Simulation summary

## monoclinic ordered Hg0.125Zn0.875S (Cm, no. 8), neutral sulfur vacancy (V_S) (site 1 of 8), 32-atom cell, chemical potentials of the pure elements
r²SCAN+D3(BJ)-ATM+SOC results
remark: doubtful: it includes the strain energy of another functional's geometry
E_f: 4.41 eV

## rhombohedral Ti2CGe (R-3m, no. 166), neutral carbon vacancy (V_C), 28-atom cell, chemical potentials of the pure elements
PBEsol results
E_f: 2.95 eV

## monoclinic ordered Sc0.5In0.375Al0.125N (Pm, no. 6), neutral nitrogen interstitial (N_i), 32-atom cell, chemical potentials of the pure elements
r²SCAN results
E_f: 3.19 eV

## NpPd5Al2 (Fmmm), neutral Pd vacancy (12-fold site), 32-atom cell, from the pure elements
MS0 results
remark: doubtful: it includes the strain energy of another functional's geometry
E_f: 1.36 eV

## triclinic Sn3Ge2Si2 (P1, no. 1), neutral antisite germanium on the tin sublattice (Ge_Sn) (next to 3 Ge and 1 Sn), 28-atom cell, chemical potentials of the pure elements
PET-MAD-S 1.6 (machine-learned potential) results
E_f: -0.01 eV

## WMo3Se5Te3 (Pm), neutral Se vacancy (site 3 of 5), 24-atom cell, from the pure elements
HSE06 results
remark: doubtful: it includes the strain energy of another functional's geometry
E_f: 3.35 eV

## hexagonal Mg4IrPdIn2 (P-6m2, no. 187), neutral magnesium vacancy (V_Mg) (next to 3 In, 1 Ir, 4 Mg and 3 Pd), 32-atom cell, chemical potentials of the pure elements
r²SCAN+SOC results
remark: doubtful: it includes the strain energy of another functional's geometry
E_f: 0.79 eV

## tetragonal Na3GaI4 (I4/mmm, no. 139), neutral antisite gallium on the sodium sublattice (Ga_Na) (site 1 of 2), 32-atom cell, chemical potentials of the pure elements
BEEF-vdW results
remark: doubtful: it includes the strain energy of another functional's geometry
E_f: 1.78 eV

## rhombohedral Fr3K2AgSb2 (R-3m, no. 166), neutral potassium vacancy (V_K), 32-atom cell, chemical potentials of the pure elements
r²SCAN results
E_f: 1.36 eV

## CdZn5O6 (C222), neutral Zn vacancy (site 2 of 3), 24-atom cell, from the pure elements
MACE-MPA-0 (machine-learned potential) results
E_f: 4.92 eV

## tetragonal MoRu4Al3 (P4/mmm, no. 123), neutral ruthenium vacancy (V_Ru), 32-atom cell, chemical potentials of the pure elements
LDA results
remark: doubtful: it includes the strain energy of another functional's geometry
E_f: 2.24 eV

## Ta2RuFe3 (P63/mmc), neutral Ru-on-Fe antisite, 36-atom cell, from the pure elements
PET-OMat-S (machine-learned potential) results
E_f: 0.14 eV

## CaPb2Te3 (P-3m1), neutral Ca vacancy, 24-atom cell, from the pure elements
optPBE-vdW results
E_f: 4.72 eV

## Hf4ZrTiN6 (P3), neutral Ti-on-Hf antisite (site 1 of 2), 36-atom cell, from the pure elements
PET-OMAD-S (machine-learned potential) results
E_f: 0.23 eV

## rhombohedral Pt2NiGe4 (R-3m, no. 166), neutral platinum vacancy (V_Pt), 28-atom cell, chemical potentials of the pure elements
HSE06 results
remark: doubtful: it includes the strain energy of another functional's geometry
E_f: 2.02 eV

## orthorhombic InPb2I5 (Fmmm, no. 69), neutral lead vacancy (V_Pb) (site 2 of 2), 32-atom cell, chemical potentials of the pure elements
MS0 results
remark: doubtful: it includes the strain energy of another functional's geometry
E_f: 2.44 eV

## orthorhombic Rh5GaS8 (F222, no. 22), neutral interstitial hydrogen (H_i), 28-atom cell, chemical potentials of the pure elements
r²SCAN results
E_f: -0.28 eV

## monoclinic Ga3Al4BN8 (Cm, no. 8), neutral boron interstitial (B_i), 48-atom cell, chemical potentials of the pure elements
r²SCAN results
E_f: 3.68 eV

## tetragonal Pt2AuCu9 (P4/mmm, no. 123), neutral copper vacancy (V_Cu) (site 2 of 4), 48-atom cell, chemical potentials of the pure elements
HSE06 results
remark: doubtful: it includes the strain energy of another functional's geometry
E_f: 1.46 eV

## VAu (P4/nmm), neutral V vacancy, 32-atom cell, V-rich
HSE06 results
remark: doubtful: it includes the strain energy of another functional's geometry
E_f: 1.40 eV

## monoclinic Ni2Al9 (P21/c, no. 14), neutral aluminum vacancy (V_Al) (site 5 of 5), in the aluminum-rich limit, using a cell of 44 atoms
SevenNet-l3i5 (machine-learned potential) results
E_f: 0.87 eV

## tetragonal Au2Zn2In (I4/mmm, no. 139), neutral indium vacancy (V_In), 25-atom cell, chemical potentials of the pure elements
PET-OMAD-S (machine-learned potential) results
E_f: 0.93 eV

## ScNi2Si (P63/mmc), neutral Si interstitial, 32-atom cell, from the pure elements
PBEsol results
E_f: -0.32 eV

## tetragonal La2ZnIn (P4/mmm, no. 123), neutral antisite indium on the zinc sublattice (In_Zn), 32-atom cell, chemical potentials of the pure elements
vdW-DF results
remark: doubtful: it includes the strain energy of another functional's geometry
E_f: 0.14 eV